First-principles data

According to r2SCAN, Ag7 Ir1 in Fm3̄m, No. 225 (-1.5% equibiaxial strain in (001)) has a lowest zone-center optical phonon frequency (negative if imaginary) of 70.37 1/cm. At the PBEsol level, Al3P2As in Imm2 (-0.8% biaxial strain in the (001) plane) shows a lowest zone-center optical phonon frequency (negative if imaginary) of 103.6 1/cm, a mean κ_lat (T = 300 K) of 40.78 W m-1 K-1 and a Tr(κL)/3 at 300 K with zero isotopic mass variance of 40.78 W m-1 K-1.